DFT results

| compound | space group | expt. | method | remark | formation energy from the elements [eV per atom] |
|---|---|---|---|---|---|
| ordered Cs0.5K0.5CaBi | P4mm, No. 99 | - | PET-OMat-S (machine-learned potential) | - | -0.69 |
| C10H16N2O3Se4 | C2/c | - | PBEsol+D3 | doubtful: it includes the strain energy of another functional's geometry | -0.15 |
| Pb3GeS2Se2 | Cmmm, No. 65 | - | PBEsol | - | -0.44 |
| Bi3Te2S2 | C2/m, No. 12 | - | r2SCAN | - | -0.20 |
| La3Pt7Pd2 | R-3m, No. 166 | - | optB88-vdW | doubtful: it includes the strain energy of another functional's geometry | -0.96 |
| RbTl3I4 | Cmmm, No. 65 | - | SevenNet-0 (machine-learned potential) | - | -1.02 |
| Sr4Zn3Si | Pmm2, No. 25 | - | LDA | doubtful: it includes the strain energy of another functional's geometry | -0.20 |
| CSe2 | Pbcn, No. 60 | - | r2SCAN+rVV10 | - | 0.69 |
| CaTl2Se2O8 | R-3m, No. 166 | - | HSE06 | - | -1.21 |
| Pt2PbSn | Fdd2, No. 43 | - | PBEsol | - | -0.40 |
| CaSnO3 | I4/mcm, No. 140 | - | AM05 | - | -2.26 |
| Zr3GeAs | Cmcm, No. 63 | - | HSE06 | - | -0.91 |
| PtPd2Cu9 | P4/mmm, No. 123 | - | PBEsol | - | -0.11 |
| In3PAsSb | Pm, No. 6 | - | PBEsol | - | -0.13 |
| ordered Ba0.5Ca0.5F | R-3m, No. 166 | - | HSE06 | doubtful: it includes the strain energy of another functional's geometry | -3.01 |
| Au2B2S2TeSe | C2 | - | PBEsol | - | -0.01 |
| Ba2InNbO6 | Fm-3m | - | MACE-MPA-0+D3(BJ) (machine-learned potential) | - | -2.79 |
| Pt3NiGe4 | Pm, No. 6 | - | r2SCAN | - | -0.42 |
| WPbO4 | P2_13, No. 198 | WPbO4 (stolzite, I41/a): formation enthalpy -268.1 kcal/mol | r2SCAN+rVV10 | doubtful: it includes the strain energy of another functional's geometry | -2.07 |
| YIrP | P-6m2, No. 187 | - | r2SCAN | - | -1.31 |
| TiPtAl2 | P4/mmm | - | r2SCAN | - | -0.76 |
| Rh4Zn3As | I4/mmm | - | r2SCAN+SOC | - | -0.48 |
| Ga3Al2N2P3 | Cm, No. 8 | - | r2SCAN | - | -0.60 |
| Ti3C | Pnma, No. 62 | - | r2SCAN | - | -0.48 |
| Ru5Pt4Mn | P4/mmm, No. 123 | - | LDA | not the ground state; doubtful: it includes the strain energy of another functional's geometry | 0.06 |
| YRh2Zn3 | P6/mmm | - | vdW-DF-cx | - | -0.56 |
| Sc3PtGaAl2SnGe | Ima2 | - | MS-PBEl | doubtful: it includes the strain energy of another functional's geometry | -0.82 |
| V3Co2Al | Fd-3m | - | PBE | - | -0.13 |
| ZrNi2Ge | P6_3/mmc, No. 194 | - | r2SCAN | - | -0.65 |
| BaGa2B2Se7 | R32 | - | r2SCAN | - | -0.62 |
| BAl6P6Sb | R3m | - | PBEsol | - | -0.31 |
| HgInAsSe | R3m, No. 160 | - | PBEsol | - | -0.22 |